According to r2SCAN, substitutional P on the C site at the C-core 90° Shockley partial in the basal plane of SiC (silicon carbide) (P6_3mc, #186) (4H polytype, Burgers vector 1/3⟨1-100⟩, line along ⟨11-20⟩, glide plane (0001), core structure: glide set, with the double-period reconstruction, one defect per 12.3 Å of line) (remark: not checked against measurements) has a Fermi level above the bulk VBM at which the defect at the core changes between charge states +1 and -1 of 2.14 eV.

According to r2SCAN, Be_Al at a c-type screw threading dislocation in AlN (aluminum nitride) (P6_3mc, #186) (b = [0001], u = [0001], lowest-energy core of those found, linear defect density 1/(10.0 Å)) (remark: not checked against measurements) has a Fermi level above the bulk VBM at which the defect at the core changes between charge states +1 and -1 of 2.11 eV and a (0/-1) transition level above the bulk valence band maximum for the defect in bulk material of 0.51 eV.

At the HSE06 on r²SCAN geometries level, Sn on Ga's site at the As core of the Frank partial of vacancy type in GaAs (F-43m) (Burgers vector 1/3⟨111⟩, line along ⟨110⟩, fault plane (111), lowest core structure found, one defect per 16.0 Å of line) (remark: not checked against measurements; includes the potential of a charged line, which depends on the cell) shows a Fermi level above the bulk VBM at which the defect at the core changes between charge states +1 and -1 of 0.92 eV.

According to HSE06 on r²SCAN geometries, Au on Al's site at the Sb core of the 90° Shockley partial in AlSb (F-43m) (Burgers vector 1/6⟨112⟩, line along ⟨110⟩, glide plane (111), core structure: glide set, with the double-period reconstruction, one defect per 17.5 Å of line) (remark: not checked against measurements; includes the potential of a charged line, which depends on the cell) has a Fermi level above the bulk VBM at which the defect at the core changes between charge states -1 and -2 of 0.66 eV.

According to HSE06 on r²SCAN geometries, interstitial Ag at the Te core of the Frank partial of interstitial type in CdTe (F-43m) (Burgers vector 1/3⟨111⟩, line along ⟨110⟩, fault plane (111), lowest core structure found, one defect per 18.5 Å of line) (remark: not checked against measurements; includes the potential of a charged line, which depends on the cell) has a Fermi level above the bulk VBM at which the defect at the core changes between charge states +1 and 0 of 0.96 eV and a Fermi level above the bulk VBM at which the defect at the core changes between charge states 0 and -1 of 1.03 eV.